{"formula": "SiO2 on Si(110)", "case": "Si dangling bond (backed by three Si, a centre of the Pb family) near the interface, 0.7 Å into the Si from interface 2, total charge 0, reaction: Si• + H2 → Si-H + H", "xc": "LC-ωPBE", "remark": "one path at one site in one model; the bonds that change differ from those named; the released atom ends up bonded, not free; the same calculation in HSE06 missed its lab check", "forward barrier [eV]": 1.06, "reverse barrier [eV]": 0.53, "reaction energy (final less initial state) [eV]": 0.53}